Computed values

Q: What does HSE06 on r²SCAN geometries give for an H atom (neighbours Zn at 1.69 Å (which has 2 O), In at 1.84 Å (5 O); nearest O at 2.84 and 2.90 Å) at an O vacancy holding one H (charge -1; as H on metal; the missing O was bonded to 2 In and 1 Zn; nearest metals Zn at 1.8 Å, In at 2.3 Å, In at 2.3 Å, Ga at 3.2 Å and Ga at 3.7 Å) in InGaZnO4 (amorphous, low density, 4.75 g/cm³) (remark: such values missed their lab check, which had only other elements; a learned potential made the glass; metals trap two of the electrons, and in HSE06 such forms are almost never as stable as charge +1)?
A: The ²H quadrupolar coupling constant (C_Q) is 0.077 MHz and the quadrupolar asymmetry parameter ηQ is 0.15.